DFT results

Within r²SCAN, tetragonal Hf-W-Al compound Hf<sub>2</sub>WAl (P4/mmm) is found to have a Hf 5d orbital occupancy per atom of 3.1, a band center ε_5d − E<sub>F</sub> of occupied Hf states of -2.00 eV, a W 5d orbital occupancy per atom of 5.1, a band center ε_5d − E<sub>F</sub> of occupied W states of -1.64 eV, an Al 3p orbital occupancy per atom of 2.4 and a band center ε_3p − E<sub>F</sub> of occupied Al states of -2.55 eV.
Within r²SCAN+rVV10, triclinic C<sub>9</sub>H<sub>6</sub>O<sub>2</sub> (P-1) is found to have a C 2p orbital occupancy per atom of 2.7, a DOS-weighted average of E − E<sub>VBM</sub> over occupied C 2p states of -4.61 eV, a H 1s orbital occupancy per atom of 0.6, a DOS-weighted average of E − E<sub>VBM</sub> over occupied H 1s states of -6.40 eV, an O 2p orbital occupancy per atom of 4.6 and a DOS-weighted average of E − E<sub>VBM</sub> over occupied O 2p states of -4.60 eV.
monoclinic lanthanum palladium silicide La<sub>2</sub>Pd<sub>3</sub>Si<sub>2</sub> (C2/m) was studied in r²SCAN, where its Si 3p orbital occupancy per atom equals 2.8 and its band center ε_3p − E<sub>F</sub> of occupied Si states equals -3.02 eV.
LaRhPdGe2 (P4/nmm) was studied in r²SCAN, where its La 5d orbital occupancy per atom equals 2.1, its band center ε_5d − E<sub>F</sub> of occupied La states equals -2.54 eV, its La 4f orbital occupancy per atom equals 0.2, its band center ε_4f − E<sub>F</sub> of occupied La states equals -1.90 eV, its Rh 4d orbital occupancy per atom equals 8.3 and its band center ε_4d − E<sub>F</sub> of occupied Rh states equals -2.69 eV.
Within r²SCAN, La3MgCu3 (Cmcm) is found to have a La 5d orbital occupancy per atom of 2.5, a band center ε_5d − E<sub>F</sub> of occupied La states of -1.66 eV, a La 4f orbital occupancy per atom of 0.1, a band center ε_4f − E<sub>F</sub> of occupied La states of -1.45 eV, a Cu 3d orbital occupancy per atom of 9.7 and a band center ε_3d − E<sub>F</sub> of occupied Cu states of -3.18 eV.
Ni(IO3)2·4H2O (P21/c) was studied in r²SCAN+rVV10, where its O 2p orbital occupancy per atom equals 4.9 and its DOS-weighted average of E − E<sub>VBM</sub> over occupied O 2p states equals -3.85 eV.
trigonal Zr-Pd-Cu-Al compound ZrPdCuAl (P-3m1) was studied in r²SCAN, where its Al 3p orbital occupancy per atom equals 2.5 and its band center ε_3p − E<sub>F</sub> of occupied Al states equals -2.87 eV.
Within r²SCAN, trigonal Zr<sub>2</sub>N<sub>2</sub>Se (P-3m1) is found to have a Zr 4d orbital occupancy per atom of 2.1, a DOS-weighted average of E − E<sub>VBM</sub> over occupied Zr 4d states of -3.74 eV, a N 2p orbital occupancy per atom of 4.1, a DOS-weighted average of E − E<sub>VBM</sub> over occupied N 2p states of -3.37 eV, a Se 4p orbital occupancy per atom of 4.7 and a DOS-weighted average of E − E<sub>VBM</sub> over occupied Se 4p states of -2.70 eV.